{"compound": "Ta-site Ge in amorphous Ta40W35Si25", "system": "unweighted average over sites", "method": "DFT-r2SCAN", "remark": "not checked against measurements; a learned potential made the glass; only 2 sites gave a value", "E_sub (vs. bulk Ge and bulk Ta) [eV]": 1.46}
{"compound": "(101) surface of α-cristobalite SiO2 with 4.9 Q³ silanols/nm²", "system": "band of the O-H stretch of hydrogen-bonded OH bonded to Si (the higher in wavenumber of 2 such; one mode per cell) at the reacting site after the step Sn-O-H* + HfCl4 → Sn-O-HfCl3* + HCl (earlier: SnCl4 binds at O-H and loses Cl as HCl, then H2O replaces the grafted group's Cl with OH, releasing HCl (three times)), cell area 1.6 nm²", "method": "rev-vdW-DF2", "remark": "such values missed their lab check in r2SCAN+rVV10; the product may have lower forms", "ω_harm [cm^-1]": 3538}
{"compound": "amorphous In-Ga oxide (In:Ga = 1:2)", "system": "O atom (of a hydroxyl; neighbours In at 2.17 Å (which has 5 O), In at 2.19 Å (6 O); H at 0.979 Å; 0.98 Å from the defect) at an O vacancy holding two H (charge +2; as one H on metal and a hydroxyl; the missing O was bonded to 2 Ga; nearest metals Ga at 1.8 Å, Ga at 2.0 Å, Ga at 2.7 Å, In at 3.3 Å and In at 3.5 Å)", "method": "HSE06 on r²SCAN geometries", "remark": "such values missed their lab check; a learned potential made the glass; the sign means little, as η is near 1", "oxygen-17 quadrupolar coupling C_Q [MHz]": -5.16, "η (EFG)": 0.91}
{"compound": "diniobium nitride", "space_group": "P-31m, No. 162", "system": "vanadium interstitial", "method": "PBEsol on r²SCAN geometries", "remark": "not checked against measurements; it pushes an atom of N off its site", "heat of solution of V from bulk vanadium [eV]": 5.74}
{"compound": "β-gallia", "space_group": "C2/m, No. 12", "system": "Ti at the Ga position (Ti_Ga), Ga sublattice position coordinated by 6 O atoms, mean separation 2.00 Å, total spin magnetization 0 μB (charge state +1), 1 μB (charge state 0)", "method": "DD-r²SCAN", "remark": "the host also self-traps holes; such barriers missed their lab check, and real ones can be far lower", "ΔEb for hole capture, q = 0 (classical, from potential energy curves along the configuration coordinate) [eV]": 2.14, "Marcus-theory energy barrier to hole capture, initial charge 0 [eV]": 1.76}
{"compound": "fluorine–oxygen-vacancy complex in the vicinity of the Ge(001)–GeO2 interface", "system": "at a depth of 0.4 Å in amorphous GeO2 from interface 1", "method": "DFT-r2SCAN", "remark": "one site in one model; not checked against measurements", "energy released on binding a free F atom, with the defect in charge state +1 both before and after [eV]": 5.17, "energy released on binding a free F atom, with the defect in charge state 0 both before and after [eV]": 4.31, "energy released on binding a free F atom, with the defect in charge state -1 both before and after [eV]": 4.66, "binding energy relative to an isolated F atom with the Fermi level at the Ge valence band maximum (positive = bound) [eV]": 4.55, "fluorine binding energy referenced to the free atom for a Fermi level in the middle of the germanium band gap (positive when bound) [eV]": 4.41, "energy gained on binding a free fluorine atom when the Fermi level lies at the conduction band minimum of germanium [eV]": 4.31}
{"compound": "zinc(II) oxide", "system": "Si-Cu pair (Si_Zn–Cu_Zn), charge +1, C1 symmetry, local vibrational mode: the 3rd highest of 6", "method": "PBEsol at r²SCAN's lattice", "remark": "its lab check passed, but had no case like this", "harmonic vibrational wavenumber [cm^-1]": 783}
{"compound": "near-interface Ga dangling bond with three N back-bonds at Si3N4/GaN(1-100)", "system": "GaN side of interface 1, d = 0.6 Å", "method": "DFT-HSE06", "remark": "one site in one model; one charge is only metastable; this method failed its lab check on Si and SiC", "energy of the 0/-1 transition level relative to the valence-band edge of GaN [eV]": 3.59}
{"compound": "the reaction CH3CH2I* → C2H5* + I* on Ir(111) precovered with 2.9 PF3 per nm²", "system": "1.03 nm² cell", "method": "RPBE//rev-vdW-DF2", "remark": "any barrier to entering the layer is left out", "ETS relative to the gas-phase reactant [eV]": 0.76}
{"compound": "atomic C on the ferromagnetic Co(0001) surface", "system": "2.1 C atoms/nm², most stable site", "method": "rev-vdW-DF2", "remark": "this method missed its lab check on pure metals", "energy of adsorption per C atom from CH4 gas, releasing 2 H2 to the gas phase (negative for an exothermic reaction) [eV]": 1.89}
{"compound": "quartz-type germanium oxide", "system": "B at the Ge position (B_Ge), total spin moment of 2 μB in the +1 charge state and 1 μB in the 0 charge state, with a metastable structure in the 0 charge state", "method": "DD-r²SCAN", "remark": "the same atoms are lower as another defect", "generalized coordinate change ΔQ, charge states +1/0 [amu^½ Å]": 4.82, "maximum displacement of any atom between the q = +1 and q = 0 geometries [Å]": 0.52}
{"compound": "surface step H2* + F* → HF* + H* over Si-terminated Mo5Si3(110)", "method": "RPBE//rev-vdW-DF2", "remark": "DFT didn't follow the whole path", "ΔE‡ from the separately adsorbed reactants [eV]": 1.08}
{"compound": "hafnium-doped, cation-deficient AlN, hexagonal BN-like polymorph with planarity enforced, 6.25% dopant and 2.08% compensating vacancies on cation sites", "system": "pinned to the wurtzite polymorph's (0001) surface mesh, biaxial in-plane strain of +3%, cation disorder from a single Al44Hf3N48 SQS", "method": "DFT (LDA)", "remark": "not checked against measurements", "relative energy with respect to the wurtzite film [meV per formula unit]": 132.4}
{"compound": "amorphous indium gallium zinc oxide with an atomic ratio of In:Ga:Zn = 3:2:1", "system": "In atom (with a share of the trapped electrons; neighbours O at 2.10, 2.16 and 2.22 Å; nearest metal In at 2.90 Å; 1.87 Å from the defect) at an O vacancy (charge 0; the missing O was bonded to 3 In; nearest metals In at 1.9 Å, In at 1.9 Å, In at 2.5 Å, In at 3.0 Å and Ga at 3.4 Å)", "method": "r²SCAN ΔSCF", "remark": "not checked against measurements; a learned potential made the glass", "In 3d core-level binding energy shift relative to the In average in the defect-free film [eV]": -0.09}
{"compound": "Mo(110) (clean)", "system": "band of the antisymmetric C-H stretch of CH3 bonded to three Mo (one mode per cell) at the reacting site after the step GaMe3 → GaMe2* + Me*, cell area 1.1 nm²", "method": "DFT-PBEsol", "remark": "not checked against measurements; the product may have lower forms", "absolute IR intensity A per cell (E-field perpendicular to the surface) [km/mol]": 0.0}
{"compound": "zinc-blende GaP", "space_group": "F-43m", "system": "Mg on Ga's site next to interstitial H, charge -1, spin 1/2, about Cs symmetry, nucleus: Ga with 4 P at 2.35 to 2.36 Å, 3.87 Å from the atom with the most spin", "method": "DFT-HSE06", "remark": "this charge is never the stable one; the isotropic part lacks core polarization", "⁶⁹Ga principal hyperfine coupling constant (smallest in magnitude) [MHz]": 120, "intermediate-magnitude principal value of the ⁶⁹Ga hyperfine tensor [MHz]": 122, "largest-magnitude principal value of the ⁶⁹Ga hyperfine tensor [MHz]": 136}